Simulation summary

Compound  Case  Theory  Remark  Result
bilayer-stepped 4H-SiC(0001), otherwise H-saturated  reaction H2(g) + Cl* → H* + HCl(g) (exchange with a surface group; the two bonds swap partners) at a surface C atom at a step's edge, adjacent C-H group, surface supercell of 2.62 nm²  r2SCAN+rVV10  not checked against measurements  adsorption energy of the reactant before it reacts (negative values mean binding) -0.05 eV
α-cristobalite SiO2(101) with 4.9 single silanols per nm²  reaction O-SiH3* + O3 → O-SiH2(OOOH)* (oxidant's insertion; following O-H* + SiH3(NiPr2) → O-SiH3* + HNiPr2; the grafted Si is bonded to one O of the surface), 1.63 nm² cell  rev-vdW-DF2//r2SCAN+rVV10  not checked against measurements  adsorption energy of the reactant before it reacts (negative values mean binding) -0.26 eV; ΔE_rxn from the separated reactants to the product -3.61 eV
fluorinated anatase TiO2(101) (10.3 F nm⁻²)  ligand transfer F* + Si(CH3)4 → CH3* + SiF(CH3)3, which hands CH3 to a top Ti atom (originally bonded to 4 O and 2 F), periodic surface cell, 1.16 nm² in area  r2SCAN+rVV10  not checked against measurements  ΔE_ads before reaction (negative if bound) -0.35 eV; ΔE_rxn (separated reactants → separated products) 0.31 eV; energy change from the separated reactants to the products as adsorbed, desorption not included -0.07 eV; desorption energy (E_des) of the gas-phase product 0.37 eV
HfF4(-111)  ligand transfer F* + Hhfac → hfac* + HF, which hands hfac to a top Hf atom (originally bonded to 6 F), 1.78 nm² cell  r2SCAN+rVV10  not checked against measurements  ΔE_ads before reaction (negative if bound) -1.20 eV; ΔE_rxn (separated reactants → separated products) -0.63 eV; energy change from the separated reactants to the products as adsorbed, desorption not included -1.19 eV; desorption energy (E_des) of the gas-phase product 0.56 eV
amorphous Si3N4 with NH2 and NH surface densities of 4.3 and 4.3 nm⁻²  etch step (*N)2(*NH)Si(NH2) + H2O(g) → (*N)2Si(NH2)(OH) + *NH2 (H2O breaking the Si-N back bond (to *NH)), surface Si with pre-reaction bonds to N of 1.71, 1.71, 1.81 and 1.85 Å, of which the 1.71 Å one breaks, lateral cell area 1.16 nm²  rev-vdW-DF2//r2SCAN+rVV10  not checked against measurements; one patch of a glass that a learned potential made; one site of one small amorphous model; the surface is metastable, as it has a lower form  ΔE_ads prior to reaction (< 0 when bound) -0.67 eV; reaction energy ΔE at the best site identified (product minus isolated reactants) 1.74 eV
Si0.5Ge0.5(100) 2×1 with a single Cl bonded to each dimer atom  etch step (*Si)GeCl3 + HCl(g) → *SiH + GeCl4(g) (HCl breaking the last Ge-Si back bond; once the site has reacted with 2 Cl2), Ge site with initial d(Ge–Cl) = 2.17, 2.17, 2.17 Å and d(Ge–Si) = 2.52 Å, 1.22 nm² supercell  HSE06-D3(BJ)//r2SCAN+rVV10 with a ωB97M-V cluster correction  not checked against measurements; includes the strain of a crowded layer; one random arrangement of the alloy  ΔE_ads before reaction (negative if bound) -0.20 eV; ΔE_rxn (separated reactants → separated products) -1.83 eV; energy change from the separated reactants to the products as adsorbed, desorption not included -2.21 eV; desorption energy (E_des) of the gas-phase product 0.38 eV
H-covered Si(001)-2×1, strained by +3.0% in its plane  reaction Si2H6(g) + H* → SiH3* + SiH4(g) (exchange with a surface group; the molecule's Si atom gives one of its own H atoms to the leaving group, and takes the surface's) at a surface Si atom, 2.51 nm² cell  ωB97M-V//r2SCAN+rVV10  not checked against measurements  adsorption energy of the reactant before it reacts (negative values mean binding) -0.52 eV; ΔE_rxn from the separated reactants to the separated products -0.33 eV; E_rxn with the gaseous product still adsorbed, relative to the separated reactants -0.62 eV; E_des of the gaseous product 0.29 eV
tetragonal SrTiO3(001) (clean, TiO2-terminated)  etch step *Ti + *OH + HCl(g) → *Ti-Cl + H2O(g) (HCl turning OH into H2O, with its Cl going to Ti; once the site has reacted with 1 HCl), periodic surface cell, 1.21 nm² in area  ωB97M-V//r2SCAN+rVV10  not checked against measurements  ΔE_ads before reaction (negative if bound) -0.78 eV; ΔE_rxn (separated reactants → separated products) 0.40 eV; minimum ΔE_rxn over the sites sampled (separated reactants → separated products) 0.09 eV; energy change from the separated reactants to the products as adsorbed, desorption not included -0.96 eV
Ge(001)-(2×1):Cl surface, apart from the reacting sites  reaction AsH3(g) → AsH2* + H* (dissociative adsorption) at the two atoms of one dimer (bare Ge and bare Ge), slab model with a 2.56 nm² lateral cell  HSE06-D3(BJ)//r2SCAN+rVV10  not checked against measurements  adsorption energy of the reactant before it reacts (negative values mean binding) -1.43 eV; ΔE_rxn from the separated reactants to the product -2.06 eV
GaN(0001), with three Cl for every four top Ga atoms  etch step *GaCl2 + HF(g) → *GaCl2-F + H (on 1 N) (HF splitting its H-F bond), periodic surface cell, 1.05 nm² in area  ωB97M-V//r2SCAN+rVV10  not checked against measurements; the polar slab has an unscreened field  ΔE_ads before reaction (negative if bound) -0.43 eV
bare β-Ga2O3(010) surface  reaction MoO2Cl2 → MoO2Cl* + Cl* (dissociative adsorption), slab model with a 1.37 nm² lateral cell  RPBE//r2SCAN+rVV10  not checked against measurements  adsorption energy of the reactant before it reacts (negative values mean binding) -1.24 eV; ΔE_rxn from the separated reactants to the product -1.89 eV; ΔE_rxn from the separated reactants to the product, at the most favourable site found -2.58 eV
clean Si0.75Ge0.25(001)-2×1  reaction Si2H6(g) → Si2H5* + H* (dissociative adsorption) at the two atoms of one dimer (bare Si and bare Si), 2.41 nm² cell  rev-vdW-DF2//r2SCAN+rVV10  not checked against measurements; one random arrangement of the alloy  adsorption energy of the reactant before it reacts (negative values mean binding) -0.58 eV; ΔE_rxn from the separated reactants to the product -2.23 eV
F-terminated α-Al2O3(0001) (15.3 F/nm²)  ligand transfer F* + GeCl4 → Cl* + GeFCl3, which hands Cl to a top Al atom (originally bonded to 3 O and 3 F), periodic surface cell, 1.37 nm² in area  rev-vdW-DF2//r2SCAN+rVV10  not checked against measurements  ΔE_ads before reaction (negative if bound) -0.26 eV; ΔE_rxn (separated reactants → separated products, lowest-energy surface configuration found) 1.22 eV
hydroxylated m-HfO2(-111) with 2.3 terminal and 2.3 bridging OH groups per nm²  reaction O-H* + HfCp2Me2 → O-Hf(C5H5)2Me* + CH4 (first ligand exchange), slab model with a 1.31 nm² lateral cell  r2SCAN+rVV10  not checked against measurements  adsorption energy of the reactant before it reacts (negative values mean binding) -1.22 eV; ΔE_rxn from the separated reactants to the separated products -2.57 eV; reaction energy for the lowest-energy site found, between separated reactants and separated products -2.72 eV; E_rxn with the gaseous product still adsorbed, relative to the separated reactants -2.94 eV; E_des of the gaseous product 0.37 eV
MgF2(110) surface  ligand transfer F* + BCl3 → Cl* + BFCl2, which hands Cl to a top Mg atom (originally bonded to 5 F), periodic surface cell, 1.58 nm² in area  HSE06-D3(BJ)//r2SCAN+rVV10  not checked against measurements  ΔE_ads before reaction (negative if bound) -0.88 eV
fluorinated (-111) facet of m-ZrO2 carrying 18.0 F per square nanometre  ligand transfer F* + GeCl4 → Cl* + GeFCl3, which hands Cl to a top Zr atom (originally bonded to 5 F and 3 O), periodic surface cell, 1.33 nm² in area  rev-vdW-DF2//r2SCAN+rVV10  not checked against measurements; the starting site has a lower form; the surface is metastable, as it has a lower form  ΔE_ads before reaction (negative if bound) -0.36 eV; ΔE_rxn (separated reactants → separated products) 0.52 eV; energy change from the separated reactants to the products as adsorbed, desorption not included 0.56 eV; desorption energy (E_des) of the gas-phase product -0.05 eV
LaF3(0001) surface  ligand transfer F* + Si(CH3)4 → CH3* + SiF(CH3)3, which hands CH3 to a top La atom (originally bonded to 9 F), periodic surface cell, 1.33 nm² in area  r2SCAN+rVV10  not checked against measurements  ΔE_ads before reaction (negative if bound) -0.53 eV
amorphous InGaZnO4 with 6.9 OH per nm²  reaction O-AlCl2* + H2O → O-AlCl(OH)* + HCl (co-reactant's ligand exchange; following O-H* + AlCl3 → O-AlCl2* + HCl; the grafted Al is bonded to one O and one OH of the surface), 1.16 nm² cell  rev-vdW-DF2//r2SCAN+rVV10  not checked against measurements; one patch of a glass that a learned potential made  adsorption energy of the reactant before it reacts (negative values mean binding) -0.81 eV; ΔE_rxn from the separated reactants to the separated products 0.36 eV; reaction energy for the lowest-energy site found, between separated reactants and separated products 0.25 eV; E_rxn with the gaseous product still adsorbed, relative to the separated reactants -0.10 eV; E_des of the gaseous product 0.46 eV